We ran TASK on an N vacancy near the interface of SiO2 on Si3N4 (1.8 Å into the amorphous Si3N4 from interface 1, at a site bonded to 3 Si) (remark: one site in one model; a metastable level in HSE06; the defect moves or rebonds away from this site; the same calculation in HSE06 missed its lab check) and found that its transition level above valence band of amorphous Si3N4 (+1/0) is 2.10 eV and its transition level above valence band of amorphous Si3N4 (0/-1) is 1.68 eV.